First-principles data

a 2-atom Sb cluster on α-cristobalite SiO2(101) with 2.4 OSiMe3 and 2.4 OH per nm², lowest form found, unreacted with the surface by r2SCAN+rVV10 (remark: this method missed its lab check; may include a change of the surface itself; an atom lies within the surface) -> cohesive energy per atom of the adsorbed cluster, including its bonding to the surface, vs. free atoms (positive = bound) 1.58 eV
p(2×1)-O/Mo(110) with O at 0.5 ML in 3-fold hollow sites, one impact of a neutral 50 eV Ar atom, 0° incidence, aim 0.1 Å from the highest Mo atom, line of flight 1.77 Å from O at +1.1 Å and 1.78 Å from O at +1.1 Å relative to the top, T_slab = 0 K, at the peak of the force on the projectile by RPBE on r2SCAN geometries (remark: not checked against measurements; one trajectory, not a mean) -> potential energy relative to the slab at rest and the projectile at infinity 35.48 eV